Simulation summary

SnS2 (space group Fd-3m)
functional: DFT-HSE06
calculated minimum vertical band gap: 2.265 eV
measured: SnS2 (CdI2 type (C6), P-3m1): smallest direct gap = 2.88 eV (direct transition, optical absorption)

dolomite-type MgSrC2O6, (0001) plane strained biaxially by -2%
functional: r2SCAN+D3(BJ)
calculated minimum vertical band gap: 6.019 eV